ordered Hf₀.₇₅Zr₀.₂₅Se₀.₂₅Te₁.₇₅ in Cm, monoclinic
functional: vdW-DF
density of states within about 0.4 eV of the Fermi level: 0.256 states/eV per atom

Sc₂AsO in R-3m, rhombohedral
functional: AM05
density of states within about 0.4 eV of the Fermi level: 0.393 states/eV per atom

AlCu₃ in P6₃/mmc, hexagonal
functional: PBEsol
density of states within about 0.4 eV of the Fermi level: 0.306 states/eV per atom

Ir₅Ru₄ in I4/mmm, tetragonal
functional: r²SCAN+SOC
formation energy: -0.03 eV per atom

orthorhombic CaF₂, W substitutional on Ca (WCa), 1 out of 8
functional: mBJ
net spin moment of the cell: 4 μB
largest spin moment on one atom: 3.616 μB

AlCuCo(100) in P2₁/m, monoclinic, 7.7-Å-thick slab
functional: PBEsol
work function: 4.49 eV

Zn₂SiO₅ in Imm2, orthorhombic, Ga substitutional on Si (GaSi), 1 out of 4
functional: DD-PBE0
calculated widest gap near the Fermi level: 3.653 eV
calculated gap between filled and empty levels: 1.157 eV
net spin moment of the cell: 1 μB
largest spin moment on one atom: 0.404 μB

La2GaN3 in C2/c, (001) surface, 11.9 Å film
functional: r²SCAN+D3(BJ)-ATM+SOC
electron affinity: 2.06 eV

FeCrVSi(110) in F-43m, cubic, 8.0-Å-thick slab
functional: PBEsol
net magnetic moment: 0.45 μB per atom

Al₅Pd₂Ba(010) in Immm, orthorhombic, 11.0-Å-thick slab
functional: PBEsol
surface energy: 1.28 J/m²

zinc-blende ZnPo(110), 6.7-Å-thick slab
functional: r²SCAN
surface energy: 0.26 J/m²

NiCu₅Pt in P1, triclinic
functional: PBEsol
density of states within about 0.4 eV of the Fermi level: 0.547 states/eV per atom
energy of mixing from PtNi6 and PtCu6 in the R-3 structure: 5.503 meV/atom

Co₄Fe, (0001) film, film thickness ~8 Å, {111}-oriented with respect to the parent cubic axes, Pt in place of the outermost Co
functional: WC
work function: 4.54 eV

ordered Cd₀.₆Zn₀.₄S₀.₆Te₀.₄(010) in Cm, monoclinic, 6.3-Å-thick slab
functional: PBEsol
ionization potential: 5.60 eV

ZrMgLi₂Se₄ in P2/m, monoclinic
functional: MACE-MPA-0 (machine-learned potential)
bulk modulus: 44 GPa

AlCu₂Pt₂ in R-3m, rhombohedral, Au substitutional on Pt (AuPt), 1 out of 14
functional: MACE-MPA-0 (machine-learned potential)
substitution energy: 0.34 eV

ordered Sn₀.₂Ge₀.₈Se₀.₅S₀.₁Te₀.₄ in Amm2, orthorhombic
functional: HSE06
remark: doubtful: it includes the strain energy of another functional's geometry
energy of mixing from SnGe4Se3Te2 and SnGe4S3Te2 in the I4mm structure: -1.523 meV/atom

SnTi₂WS₈ in C2/m, monoclinic
functional: MS0
density of states within about 0.4 eV of the Fermi level: 0.342 states/eV per atom

PtAg in Pmmn
functional: rMS-RPBEl
density of states within about 0.2 eV of the Fermi level: 0.459 states/eV per atom
mean Fermi velocity: 7.073 10⁵ m/s

PbCdAsSb in Cm, monoclinic
functional: HSE06
density of states within about 0.4 eV of the Fermi level: 0.086 states/eV per atom

GaNb₄C₂P(11-20) in P-6m2, hexagonal, 8.0-Å-thick slab
functional: rev-vdW-DF2
calculated band gap: 0.00 eV

Pd3Ag4 in Immm, (010) surface, 9.9 Å film
functional: PBEsol
work function: 4.87 eV

SnTaS₄ in P2₁/m, monoclinic, sheet, 1-layer
functional: rVV10
remark: doubtful
work function: 5.75 eV

Hf3AlCN in P-3m1, B substituting for C, 1 in 8
functional: PBEsol
substitution energy: 1.34 eV